First-principles data

When ordered W₀.₂₅Mo₀.₇₅S₂ (space group P6̄m2, No. 187) (+2.25% [11̄00]/[0001] shear strain) is calculated with rVV10, the calculated band-gap energy is 0.81 eV. When AgSnSb₂ (space group Cmmm, No. 65) is calculated with r2SCAN (remark: without LO-TO splitting), the top zone-centre optical mode is 135 cm-1. We ran r2SCAN on trigonal BaSi2 (space group P-3m1) (-2.4% uniaxial strain along [11-20], other dimensions held) and found that its electron-phonon coupling constant λ is 0.346 and its average distance an electron travels between collisions at 300 K is 9.310 nm. When KRb3Cl4F4 (space group Amm2) is calculated with r²SCAN+rVV10, the formation energy is -2.06 eV atom⁻¹. When Fe₃Co₄Ge (space group P4/mmm, No. 123) (at 8 GPa) is calculated with TASK, the net magnetic moment μ is 1.99 μB/atom. We ran r2SCAN on MgC₂ (space group C2/m, No. 12) (remark: without LO-TO splitting) and found that its top zone-centre optical mode is 1948 cm-1. When ordered Sn₀.₂₅Si₀.₇₅ (space group P4̄m2, No. 115) (at 0.5 GPa) is calculated with PET-MAD-S 1.6 (machine-learned potential), the directionally averaged lattice thermal conductivity κL at 300 K is 59.71 W/(m·K), the κL perpendicular to c at 300 K is 65.01 W/(m·K), the c-axis lattice thermal conductivity at 300 K is 49.12 W/(m·K) and the orientation-averaged phonon thermal conductivity at 300 K for isotopically pure material is 66.41 W/(m·K). When AgSnSb (space group F4̄3m, No. 216) is calculated with PET-OMAD-S (machine-learned potential), the lowest q = 0 optical phonon frequency ν_opt (minus sign if imaginary) is 72.41 cm-1. When ordered Cd₀.₄Zn₀.₆Te (space group I4̄m2, No. 119) is calculated with HSE06, the lowest q = 0 optical phonon frequency ν_opt (minus sign if imaginary) is 33.91 cm-1. We ran LDA (VWN) on ordered Mg₀.₅Cd₀.₂₅Zn₀.₂₅O (space group R3m, No. 160) ([0001] axis strained uniaxially by +3%) and found that its calculated direct gap Eg,dir is 1.292 eV. We ran SevenNet-l3i5 (machine-learned potential) on Ti₅NbAl₂C₄ (space group P3m1, No. 156) and found that its lowest q = 0 optical phonon frequency ν_opt (minus sign if imaginary) is 52.46 cm-1. We ran HSE06 on Ca₂Pd₂CoNiP₄ (space group C222, No. 21) and found that its net magnetic moment μ is 0.17 μB/atom. When La₂AgAuIn₂Ga₄ (space group C2, No. 5) (under biaxial strain of +1.6% in the (001) plane) is calculated with r2SCAN, the mean atomic volume is 22.6 Å³ per atom. We ran PBEsol on PbGe₂Br₆ (space group C2/m, No. 12) (remark: doubtful: it relaxed to a cell whose proportions differ from the given one's by over 8%) and found that its average electron effective mass is 0.65 m_e. When ordered Ca₄Sn₀.₅Ge₀.₅P (space group I4/mmm, No. 139) is calculated with LDA (VWN), the electronic density of states near the Fermi level (within about 0.4 eV) is 0.418 states/eV per atom. We ran PBEsol+D3 on GaAl₂P₂As (space group I4̄m2, No. 119) (remark: without LO-TO splitting) and found that its top zone-centre optical mode is 444 cm-1. When NaBaAgSnS₄ (space group I4̄, No. 82) is calculated with mTASK, the harmonic mean of the directional hole effective masses is 1.344 m_e. We ran LDA on CBrN (space group Pmmn) (at 4 GPa) and found that its calculated direct gap Eg,dir is 4.231 eV. When CsCl-type RhAl ([110] axis strained uniaxially by +2%) is calculated with AM05, the electronic density of states near the Fermi level (within about 0.2 eV) is 0.314 states/eV per atom, the average electron speed at the Fermi level is 5.165 10⁵ m/s, the strain energy is 4.781 meV atom⁻¹ and the tension-positive uniaxial stress is 5.711 GPa. When TiAgAl3 (space group P3m1) is calculated with HSE06, the calculated band-gap energy is 0.00 eV. When PdCu₂ (space group C2/m, No. 12) (at 4 GPa) is calculated with PET-OMat-S (machine-learned potential), the lowest q = 0 optical phonon frequency ν_opt (minus sign if imaginary) is 110.2 cm-1. We ran r2SCAN on Hg₅AuCu₂ (space group I4/mmm, No. 139) and found that its ρ_calc is 14.56 g/cc, its mean distance to the closest neighbouring atom is 2.976 angstrom, its lattice parameter along the a axis is 6.043 angstrom, its unit-cell edge length c is 8.288 angstrom, its average distance d_avg from Au to the 12 nearest atoms is 2.991 angstrom and its average distance d_avg from Hg to the 12 nearest atoms is 2.991 angstrom. We ran r²SCAN+rVV10 on PbGeS₂ (space group Amm2, No. 38) (remark: without LO-TO splitting) and found that its top zone-centre optical mode is 338 cm-1. We ran r²SCAN+rVV10 on BaPbGa₂Al₂Se₈ (space group P422, No. 89) and found that its formation energy referenced to the P4/nbm phases of PbGaAlSe₄ and BaGaAlSe₄ is 3.640 meV atom⁻¹. We ran HISS on ZrIrCoAl (space group F4̄3m, No. 216) (under biaxial strain of +2.4% in the (001) plane) and found that its net magnetic moment μ is 0.25 μB/atom. We ran r2SCAN on Li2InGaSe4 (space group I-4) (at 3 GPa) and found that its ΔV/V0 is -6.769 %. We ran PBEsol on Pt₃CuAl₂ (space group P3m1, No. 156) and found that its calculated band-gap energy is 0.00 eV. We ran MACE-MPA-0+D3(BJ) (machine-learned potential) on Sr₂Ag₂MgO₂Se₂ (space group I4/mmm, No. 139) and found that its bulk elastic modulus is 70 GPa. When AgAuAl2Se4 (space group I-4) is calculated with r2SCAN, the average electron effective mass is 0.13 m_e. We ran PBEsol on KNa2As (space group Pmmn) (remark: doubtful: the gap is so narrow that the bands may be crossed or inverted) and found that its calculated band-gap energy is 0.08 eV. We ran BEEF-vdW on CdI2-type HfS₂ ([112̄0] axis strained uniaxially by -4.5%) and found that its mean atomic volume is 23.4 Å³ per atom. We ran MACE-MPA-0 (machine-learned potential) on MnGa (space group P213) (at 10 GPa) (remark: without LO-TO splitting) and found that its top zone-centre optical mode is 270 cm-1.